compound & space group & method & mean atomic volume [Å³/atom] \\
\hline
Cu₂Ir₂Pd & R3̄m & mBEEF & 13.1 \\
Nb2Co5Rh & I4/mmm & DFT (PBEsol) & 12.1 \\
PbSeSn₄Te₄ & I4mm & MACE-MPA-0 (machine-learned potential) & 32.4 \\
Pb₃Se₂Sn₃Te₄ & C2/m & DFT (LDA) & 29.6 \\